Computed values

At the HISS level, a (110) surface slab of Zr2PdAl (ca. 11 Å thick, outermost aluminum exchanged for indium) shows a calculated energy band gap of 0.00 eV. At the hybrid DFT (HSE06) level, CoPt2 [I4/mmm, #139] shows a calculated energy band gap of 0.00 eV. At the DFT (r2SCAN) level, Zr2VN3 [Immm, #71] shows a calculated energy band gap of 0.00 eV. According to DFT (PBEsol), a (100) surface slab of SrPd2InSn (thickness ≈ 9 Å, indices referred to the ordered cell, Si substituted for the outermost Sn) has a calculated energy band gap of 0.00 eV. According to HISS, an Al2AsSb(010) slab [Pmc2_1, #26] (film 21.7 angstroms in thickness) has a calculated energy band gap of 1.57 eV. According to hybrid DFT (HSE06), the (100) surface of RaBe2P2 [I4/mmm] (9.4 Å film) has a calculated energy band gap of 0.73 eV. At the hybrid DFT (HSE06) level, a Ca4GeS5(100) slab [I4, #79] (film 17.7 angstroms in thickness) shows a calculated energy band gap of 3.00 eV. At the HISS level, a PdNiAuIn2(11-20) slab [P3m1, #156] (film 4.3 angstroms in thickness) shows a calculated energy band gap of 0.00 eV.